Calculated properties

| Crystal | Case | Theory | Magnetisation integrated within the Si's atomic spheres at t = 61.34 fs [Bohr magnetons] | Magnetisation integrated within the Si's atomic spheres at t = 75.01 fs [Bohr magnetons] | Magnetisation integrated within the Si's atomic spheres at t = 94.04 fs [Bohr magnetons] | Magnetisation integrated within the Si's atomic spheres at t = 116.33 fs [Bohr magnetons] |
|---|---|---|---|---|---|---|
| p(2×2) buckled-dimer model of the bare Si$_{0.5}$Ge$_{0.5}$(100) surface | recoil ejection of Si from the surface, kick along the outward normal to the Si atom, which has 3 Si-Ge and 1 Si-Si bonds to the surface and lies 1.55 Å below the highest atom, 1.22 nm² cell at 0 K, one trajectory after a recoil of 9.686 eV | r²SCAN molecular dynamics | 0.33 | 0.42 | 0.51 | 0.55 |